We ran PBEsol ΔSCF on r2SCAN+rVV10 geometries on an F atom (bonded to B, and to Zn of the surface) of intact adsorbed BF3 on bare, unpassivated amorphous InGaZnO4 (at a coverage of 0.86/nm²) (remark: its lab check passed, but had no case like this; one small patch, and a learned potential made the glass) and found that its F 1s core ionization energy (relative to the vacuum level of the surface with no adsorbate, calibrated using one experimental peak) is 691.61 eV.
When an F atom (bonded to 3 Ru of the surface; one of 2 alike) of reacted XeF2 (split into Xe (on Ru) and 2 × F (on Ru)) on clean Ru(0001) (at a coverage of 0.99/nm²) is calculated with r2SCAN ΔSCF on r2SCAN+rVV10 geometries (remark: its lab check passed, but had no case like this; other products may be lower), the F 1s binding energy (referenced to the Fermi level, calibrated to one measured line) is 683.15 eV.
When an F atom (bonded to C; F-C 1.34 Å; one of 3 alike) of intact adsorbed hexafluoroacetylacetone (enol) on bare Mo(110) (coverage 0.89 per nm²) is calculated with r2SCAN ΔSCF on r2SCAN+rVV10 geometries (remark: its lab check passed, but had no case like this), the F 1s binding energy (referenced to the Fermi level, calibrated to one measured line) is 687.69 eV.
When an F atom (bonded to Ti) of intact adsorbed TiF4 on clean NiAl(110) surface (at a coverage of 1.08/nm²) is calculated with r2SCAN ΔSCF on r2SCAN+rVV10 geometries (remark: its lab check passed, but had no case like this), the F 1s binding energy (referenced to the Fermi level, calibrated to one measured line) is 684.26 eV.
When an F atom (bonded to Ta; F-Ta 1.84 Å) of intact adsorbed TaF5 on non-crystalline SiO2 carrying 4.1 OH per nm² of surface (at a coverage of 0.69/nm²) is calculated with r2SCAN ΔSCF on r2SCAN+rVV10 geometries (remark: its lab check passed, but had no case like this; one small patch, and a learned potential made the glass; the surface is metastable, as it has a lower form), the F 1s core ionization energy (relative to the vacuum level of the surface with no adsorbate, calibrated using one experimental peak) is 692.08 eV.
When an F atom (bonded to Si of the surface; one of 2 alike) of reacted F2 (split into 2 × F (on Si)) on H-capped Si(110) with H bonded 1:1 to the top-layer Si atoms (at a coverage of 0.80/nm²) is calculated with PBEsol ΔSCF on r2SCAN+rVV10 geometries (remark: other products may be lower), the F 1s core ionization energy (relative to the vacuum level of the surface with no adsorbate, calibrated using one experimental peak) is 690.55 eV.
When an F atom (bonded to Hf; accepting an H bond from N; one of 2 alike) of intact adsorbed HfF4 on β-Si3N4(0001) surface with 6.0 NH2 and 6.0 NH groups per nm² (at a coverage of 0.67/nm²) is calculated with r2SCAN ΔSCF on r2SCAN+rVV10 geometries (remark: its lab check passed, but had no case like this), the F 1s core ionization energy (relative to the vacuum level of the surface with no adsorbate, calibrated using one experimental peak) is 688.81 eV.
When an F atom (bonded to C) of intact adsorbed CF on clean NiSi(010) (Pnma setting, b the shortest axis) (at a coverage of 0.89/nm²) is calculated with r2SCAN ΔSCF on r2SCAN+rVV10 geometries (remark: its lab check passed, but had no case like this; the thin slab distorts; the surface is metastable, as it has a lower form; a bond of the surface opens), the F 1s binding energy (referenced to the Fermi level, calibrated to one measured line) is 684.98 eV.
We ran r2SCAN ΔSCF on r2SCAN+rVV10 geometries on an F atom (bonded to Hf, and to Al of the surface) of intact adsorbed HfF4 on non-crystalline Al2O3 carrying 7.2 OH per nm² of surface (at a coverage of 0.90/nm²) (remark: its lab check passed, but had no case like this; one small patch, and a learned potential made the glass; the surface is metastable, as it has a lower form; a bond of the surface opens) and found that its F 1s core ionization energy (relative to the vacuum level of the surface with no adsorbate, calibrated using one experimental peak) is 690.26 eV.
We ran PBEsol ΔSCF on r2SCAN+rVV10 geometries on an F atom (bonded to Ti of the surface) of adsorbed atomic F on clean TiN(100) surface (at a coverage of 0.86/nm²) (remark: its lab check passed, but had no case like this) and found that its F 1s binding energy (referenced to the Fermi level, calibrated to one measured line) is 683.97 eV.
When a surface F atom (bonded to 2 Hf; 0.4 Å below the adsorbate-free surface's top heavy atom; one of 2 alike) beside intact adsorbed aniline on fluorinated (-111) surface of monoclinic HfO2 with 18.3 F atoms per nm² (at a coverage of 0.76/nm²) is calculated with HSE06 ΔSCF on r2SCAN+rVV10 geometries (remark: its lab check passed, but had no case like this; the surface is metastable, as it has a lower form; a bond of the surface opens), the F 1s core ionization energy (relative to the vacuum level of the surface with no adsorbate, calibrated using one experimental peak) is 692.16 eV.
We ran RPBE ΔSCF on r2SCAN+rVV10 geometries on an F atom (bonded to C; F-C 1.37 Å; one of 4 alike) of intact adsorbed hexafluorobutadiene on clean CoSi2(111) surface with Si–Co–Si trilayer termination (at a coverage of 0.91/nm²) (remark: its lab check passed, but had no case like this; at best metastable, as a reacted form is lower) and found that its F 1s binding energy (referenced to the Fermi level, calibrated to one measured line) is 685.87 eV.
We ran PBEsol ΔSCF on r2SCAN+rVV10 geometries on a surface F atom (bonded to Ti; level with the surface's top heavy atom; one of 6 alike) of fluorinated anatase TiO2(001), with 4.7 terminal F per nm² (remark: its lab check passed, but had no case like this; the real surface's full reconstruction is left out) and found that its F 1s core ionization energy (vacuum-level reference, calibrated using one measured peak) is 690.57 eV.
We ran HSE06 ΔSCF on r2SCAN+rVV10 geometries on an F atom (bonded to Br; F-Br 1.74 Å) of gaseous bromine trifluoride (BrF3) (isolated molecular species) and found that its F 1s core ionization energy (vacuum-level reference, calibrated using one measured peak) is 693.95 eV and its F 1s core-level shift (CLS) from the line of F bound to H in gas-phase HF is -0.36 eV.
When an added F atom (bonded to 1 C at 1.43 Å; 0.6 Å into the amorphous SiO2 from the interface at the C face (000-1) of 4H-SiC) at a C dangling bond (backed by three Si) with added F (charge -2; 0.1 Å into the 4H-SiC from the interface at the C face (000-1) of 4H-SiC) in a stack of SiO2/4H-SiC stack with (0001) and (000-1) interfaces (model 3) is calculated with HSE06 ΔSCF (remark: atoms' shifts narrowly missed their lab check; one small model of the interface), the binding energy of the fluorine 1s core level from the top of the 4H-SiC valence band, calibrated using one experimental line is 682.97 eV.
We ran r2SCAN ΔSCF on r2SCAN+rVV10 geometries on an F atom (in CHF2; bonded to C; one of 2 alike) of reacted CF2 (turned into CHF2 (with H from the slab, on Si)) on 4H-SiC(0001), with one H on each top Si atom (coverage 1.02 per nm²) (remark: other products may be lower) and found that its F 1s core ionization energy (relative to the vacuum level of the surface with no adsorbate, calibrated using one experimental peak) is 691.58 eV.
We ran RPBE ΔSCF on r2SCAN+rVV10 geometries on an F atom (in F5Mo; bonded to Mo, and to Al of the surface; F-Mo 2.06 Å, F-surface Al 1.84 Å) of reacted MoF6 (split into F5Mo (on Al and Ru) and F (on Al and Ru)) on bare RuAl(110) (coverage 1.00 per nm²) (remark: its lab check passed, but had no case like this; other products may be lower) and found that its F 1s binding energy (referenced to the Fermi level, calibrated to one measured line) is 684.98 eV.
When an added F atom (bonded to 2 Al at 1.83 to 1.85 Å with an angle of 131°; 0.9 Å into the amorphous Al2O3 from the interface) at an O vacancy with added F (charge +1; 0.9 Å into the amorphous Al2O3 from the interface) in a stack of amorphous Al2O3 on (-201) β-Ga2O3 is calculated with r2SCAN ΔSCF on HSE06 geometries (remark: atoms' shifts narrowly missed their lab check; one small model of the interface; the glass has partly ordered), the core-level F 1s binding energy (from the valence band maximum of β-Ga2O3, calibrated to one measured line) is 685.78 eV.
When an added F atom (bonded to 1 Si at 1.61 Å; 0.7 Å into the amorphous SiO2 from the interface) at a Si dangling bond (backed by three Si) with added F (charge 0; 0.1 Å into the Si from the interface) in a stack of model 3 of the SiO2/Si(001) interface is calculated with r2SCAN ΔSCF on HSE06 geometries (remark: atoms' shifts narrowly missed their lab check; one small model of the interface), the F 1s peak position in binding energy (zero at the Si VBM, one-point experimental calibration) is 685.34 eV.
When an F atom (bonded to Ir of the surface; one of 2 alike) of reacted F2 (split into 2 × F (on Ir)) on (111) surface of iridium with 25% of its fcc hollows occupied by oxygen in a 2×2 superstructure (at a coverage of 0.98/nm²) is calculated with r2SCAN ΔSCF on r2SCAN+rVV10 geometries (remark: its lab check passed, but had no case like this; other products may be lower), the F 1s binding energy (referenced to the Fermi level, calibrated to one measured line) is 681.77 eV.
We ran r2SCAN ΔSCF on r2SCAN+rVV10 geometries on an F atom (bonded to W of the surface; one of 2 alike) of reacted SF6 (split into FS (on W) and 5 × F (on W)) on bare W(110) (coverage 0.88 per nm²) (remark: its lab check passed, but had no case like this; other products may be lower) and found that its F 1s binding energy (referenced to the Fermi level, calibrated to one measured line) is 683.50 eV.
We ran r2SCAN ΔSCF on r2SCAN+rVV10 geometries on a surface F atom (bonded to 2 In; 0.5 Å below the surface's top heavy atom; one of 9 alike) of fluorinated bixbyite In2O3(111) surface (10.1 F/nm²) (remark: its lab check passed, but had no case like this; one of several forms of this termination) and found that its F 1s core ionization energy (vacuum-level reference, calibrated using one measured peak) is 690.28 eV.
When an F atom (in C4F5; bonded to C; F-C 1.33 Å) of reacted octafluorocyclobutane (split into F (on Ti), C4F5 (on Ti) and 2 × F (on Si and Ti)) on TiSi2(001) (Strukturbericht C54, clean surface) (at a coverage of 0.64/nm²) is calculated with PBEsol ΔSCF on r2SCAN+rVV10 geometries (remark: its lab check passed, but had no case like this; the thin slab distorts; the surface is metastable, as it has a lower form; other products may be lower), the F 1s binding energy (referenced to the Fermi level, calibrated to one measured line) is 687.08 eV.
We ran RPBE ΔSCF on r2SCAN+rVV10 geometries on an F atom (bonded to Mo, and to Ta of the surface; one of 4 alike) of intact adsorbed MoF6 on adsorbate-free cubic-phase TaN(100) with structural distortion (at a coverage of 0.65/nm²) (remark: its lab check passed, but had no case like this; the thin slab distorts; the surface is metastable, as it has a lower form; the slab is probably too thin, so it may be 0.4 eV off; at best metastable, as a reacted form is lower) and found that its F 1s binding energy (referenced to the Fermi level, calibrated to one measured line) is 684.78 eV.